Simulation summary

When the point defect Cu(Pt) in Y-Pt-Al compound Y4PtAl3 (No. 25) (1 out of 4) is calculated with DFT (r2SCAN), the substitution energy is 2.3 eV.
We ran r²SCAN+rVV10 on Mn substituting for Si in Ge3Si (R-3) (1 in 16) and found that its substitution energy is 0.3 eV.
When the point defect Cl(Te) in rock-salt tin telluride (1 out of 16) is calculated with DFT (PBEsol), the substitution energy is -0.1 eV.
When the point defect Cd(Zn) in ZnBeSi2P4 (No. 82) (1 out of 5) is calculated with DFT (r2SCAN), the substitution energy is 0.8 eV.
When Ta substituting for W in Na2WO4 (I41/amd) (1 in 4) is calculated with DFT (PBEsol) (remark: doubtful: two programs disagree under PBEsol), the substitution energy is 1.1 eV.
We ran hybrid DFT (HSE06) on the point defect Sn(Ga) in L12 Ga3Sc (1 out of 24) and found that its substitution energy is 0.7 eV.
We ran PET-MAD-S 1.6 (machine-learned potential) on the point defect Br(B) in hexagonal magnesium diboride (1 out of 48) and found that its substitution energy is 2.8 eV.
When the point defect Si(Ga) (site 7 of 7) in Ga7P4As3 (No. 8) (1 out of 14) is calculated with hybrid DFT (HSE06) (remark: doubtful), the substitution energy is 1.8 eV.
We ran DFT (PBEsol) on the point defect Ca(Sr) (site 2 of 2) in barium strontium oxide Ba3Sr4O7 (No. 71) (1 out of 8) and found that its substitution energy is 0.0 eV.
We ran r²SCAN+rVV10 on the point defect Y(Zr) in Zr-Mo-Fe compound Zr2MoFe3 (No. 166) (1 out of 12) (remark: doubtful: it includes the strain energy of another functional's geometry) and found that its substitution energy is 0.8 eV.
We ran DFT (r2SCAN) on I substituting for Se in a sheet of SbSeCl (1 in 10) (remark: doubtful: it includes the strain energy of another functional's geometry) and found that its substitution energy is 0.6 eV.
When the point defect Ru(Ta) in tantalum disulfide (TaS2) (No. 166) (1 out of 8) is calculated with PET-OMAD-S (machine-learned potential) (remark: doubtful: it includes the strain energy of another functional's geometry), the substitution energy is 1.5 eV.
We ran DFT (r2SCAN) on the point defect P(Te) (site 1 of 3) in magnesium cadmium telluride MgCd5Te6 (No. 115) (1 out of 12) and found that its substitution energy is 1.9 eV.
When the point defect Ta(Sn) in fluorite-type Sn2Pt (1 out of 16) is calculated with DFT (PBEsol) (remark: doubtful), the substitution energy is 0.5 eV.
We ran MS-B86bl on S substituting for P (next to 3 Fe and 6 Ti) in TiFeP (P-62m) (1 in 9) (remark: doubtful: it includes the strain energy of another functional's geometry) and found that its substitution energy is 0.7 eV.
When the point defect H(O) in cubic perovskite strontium metasilicate (1 out of 24) is calculated with MS1 (remark: doubtful: it includes the strain energy of another functional's geometry), the substitution energy is 5.4 eV.